compound	symmetry	system	functional	result
tetragonal ThMg4Rh2	P42/mnm	-	r2SCAN	mass density 6.21 g/cm^3; E_hull (compound itself excluded from the hull) -17 meV atom⁻¹; E_coh 3.89 eV/atom; electronic DOS g(EF) 0.46 per eV per atom
monoclinic CeVO4F	C2/m	-	r2SCAN+U	bulk elastic modulus 88 GPa
orthorhombic barium hexafluorozirconate	Cmme	-	HSE06	calculated lowest direct bandgap 8.69 eV
ScIr3B2	P6/mmm	-	r2SCAN	shear modulus G 151 GPa; elastic modulus 383 GPa
KYO2	R-3m	-	HSE06	κL along the highest-κL direction (BTE, HSE06, 300 K) 10.78 W m⁻¹ K⁻¹
tetragonal PtAlO4(310)	I41md	-	r2SCAN	E_surf 1.76 J/m²
triclinic Ca3Fe2Re2O12	P1	-	r2SCAN+U	shear modulus G 59 GPa; elastic modulus 153 GPa
Zn3MnS4	I-42m	-	r2SCAN+rVV10	bulk elastic modulus 76 GPa
delafossite copper indium oxide	R-3m	-	HSE06	calculated lowest direct bandgap 2.65 eV; bandgap calculated with spin–orbit coupling (SOC) 1.70 eV; mass density 6.37 g/cm^3; E_hull (compound itself excluded from the hull) -9 meV atom⁻¹
Co2CuGe2	Pmma	-	r2SCAN	avg. imaginary dielectric constant from band-to-band transitions (800–2500 nm) 20.6; average 700–1350 nm optical absorption per particle volume for a small spherical nanoparticle in water 6.7 μm² per μm³; average 400–700 nm optical absorption per particle volume for a small spherical nanoparticle in water 15.6 μm² per μm³
trigonal Pb2Se3	P-3m1	-	rev-vdW-DF2	mass density 7.71 g/cm^3; E_hull (compound itself excluded from the hull) 176 meV atom⁻¹; electronic DOS g(EF) 0.43 per eV per atom
hexagonal SrZnOSe	P63mc	temperature: 600, carriers: holes, doping: 19	AMSET, without screening, in r2SCAN	AMSET hole drift mobility at T = 600 K 4 cm² V⁻¹ s⁻¹; thermoelectric power from AMSET for 10¹⁹ holes/cm³ at 600 K 440 μV/K; p-type PF_max (AMSET, 600 K) 4.5 μW/(cm K²)
Ti3Zn2Ga	Cmmm	(100) surface	PBEsol	work function φ 4.11 eV
cubic Mg3ZnO4	Pm-3m	-	HSE06	total magnetic moment per atom 0.00 Bohr magnetons per atom
monoclinic Zn3Se2S	Cc	-	DD-r2SCANH with spin-orbit coupling	DD-r²SCANH direct–fundamental gap difference Eg,dir − Eg 0.00 eV
Zr6Tc5Au	Immm	(011) surface	r2SCAN	E_surf 2.33 J/m²